amorphous In-Ga oxide (In:Ga = 1:5), Ga atom (neighbours O at 1.79, 1.85 and 2.00 Å; H at 1.52 Å; nearest metal Ga at 3.18 Å; 1.52 Å from the defect) at an O vacancy holding one H (charge -1; as H on metal; the missing O was bonded to 1 In and 2 Ga; nearest metals Ga at 1.8 Å, In at 2.1 Å, Ga at 2.1 Å, Ga at 3.4 Å and Ga at 3.6 Å) by r2SCAN ΔSCF (remark: not checked against measurements; a learned potential made the glass; metals trap two of the electrons, and in HSE06 such forms are almost never as stable as charge +1; without the cell's charged background, about 0.2 eV higher per unit of positive charge) -> gallium 2p core-level binding energy minus its mean value in the film without defects -0.98 eV
amorphous oxide of Ga and Zn in the atomic ratio 5:1, Ga atom (with a share of the trapped electrons; neighbours O at 1.89, 1.95, 2.01 and 2.06 Å; nearest metal Ga at 2.48 Å; 1.63 Å from the defect) at an O vacancy with one H 2.9 Å away (charge -1; as H on metal; the missing O was bonded to 3 Ga; the metals nearest to the vacant site are Ga at 1.6 Å, Ga at 1.6 Å, Ga at 2.1 Å, Ga at 3.4 Å and Ga at 3.4 Å) by LAK ΔSCF on r2SCAN geometries (remark: not checked against measurements; a learned potential made the glass; metals trap two of the electrons; without the cell's charged background, about 0.2 eV higher per unit of positive charge) -> gallium 2p core-level binding energy minus its mean value in the film without defects -0.73 eV
pseudomorphic Al0.25Ga0.75N on GaN(0001), Ga atom (bonded to 3 N at 1.95 to 2.00 Å; 1.9 Å from the defect's centre; 6.1 Å into the GaN from the interface at the Ga face (0001) of GaN) at an N vacancy (charge 0; spin moment 1 μB; 6.2 Å into the GaN from the interface at the N face (000-1) of GaN) in a stack by HSE06 ΔSCF (remark: atoms' shifts narrowly missed their lab check; one small model of the interface; the alloy is an ordered stand-in; the mean of any spin-split line) -> Ga 2p chemical shift relative to the same atom in the absence of the defect -0.23 eV
Al2SiO5/GaN(0001), Ga atom (bonded to 1 O at 1.91 Å and 3 N at 1.92 to 1.96 Å; bonded to the added O; 1.6 Å into the GaN from the interface at the N face (000-1) of GaN) at an N dangling bond (backed by three Ga) with O in place of the N (charge 0; 1.2 Å into the GaN from the interface at the N face (000-1) of GaN) in a stack by r2SCAN ΔSCF on HSE06 geometries (remark: atoms' shifts narrowly missed their lab check; one small model of the interface) -> Ga 2p chemical shift relative to the same atom in the absence of the defect 0.19 eV
In-Ga-Zn oxide (amorphous, 3:2:1 metal atomic ratio), Ga atom (neighbours O at 1.84, 1.85, 1.85 and 1.86 Å; nearest metal Ga at 2.98 Å), defect-free quenched configuration #4 by r2SCAN ΔSCF (remark: not checked against measurements; a learned potential made the glass) -> gallium 2p core-level binding energy minus its mean value in the film without defects -0.21 eV
amorphous Ga2O3, metal with a share of the trapped electrons at an O vacancy holding one H (charge -1; with two electrons trapped on metals) by r2SCAN ΔSCF (remark: not checked against measurements; a learned potential made the glass; without the cell's charged background, about 0.2 eV higher per unit of positive charge; some sites aren't minima in HSE06; some sites include a lasting rearrangement of the glass) -> mean shift in Ga 2p core-electron binding energy (ΔCEBE) across 52 sites where the atom is gallium, measured from that element's average in the defect-free film -0.49 eV, minimum Ga 2p core-level binding-energy shift over 52 Ga sites (relative to the Ga mean in the defect-free film) -1.34 eV, Ga 2p core-level shift (CLS) from the mean Ga 2p BE of the defect-free film, maximum across the 52 sites that are Ga -0.02 eV, Ga 2p core-level binding energy shift relative to the Ga average in the defect-free film, averaged over the 3 sites bonded to 2 O and 1 H -0.27 eV, average Ga 2p binding energy shift of the 37 Ga atoms coordinated by 3 O, with respect to the Ga average in the defect-free film -0.47 eV, Ga 2p core-level binding energy shift relative to the Ga average in the defect-free film, averaged over the 4 sites bonded to 3 O and 1 H -0.64 eV
amorphous SiO2 on amorphous InGaZnO4, Ga atom (bonded to 3 O at 1.85 to 1.94 Å and 2 Zn at 2.74 to 2.79 Å; 1.6 Å from the defect's centre; 2.8 Å into the amorphous InGaZnO4 from the interface) at an O vacancy (charge 0; 2.2 Å into the amorphous InGaZnO4 from the interface) in a stack by r2SCAN ΔSCF on HSE06 geometries (remark: atoms' shifts narrowly missed their lab check; one small model of the interface) -> Ga 2p chemical shift from the average binding energy in the bulk-like region of the amorphous InGaZnO4 in the absence of the defect -0.04 eV
amorphous oxide of In and Ga in the atomic ratio 2:1, Ga atom (with a share of the trapped electrons; neighbours O at 1.88, 1.91 and 1.92 Å; nearest metal In at 2.65 Å; 3.42 Å from the defect) at interstitial H (charge -1; as a hydroxyl; nearest metals In at 2.4 Å, Ga at 2.4 Å, In at 2.6 Å, In at 2.6 Å and In at 3.1 Å) by r2SCAN ΔSCF (remark: not checked against measurements; a learned potential made the glass; metals trap two of the electrons, and in HSE06 such forms are almost never as stable as charge +1; includes a lasting rearrangement of the glass; without the cell's charged background, about 0.2 eV higher per unit of positive charge) -> gallium 2p core-level binding energy minus its mean value in the film without defects -0.54 eV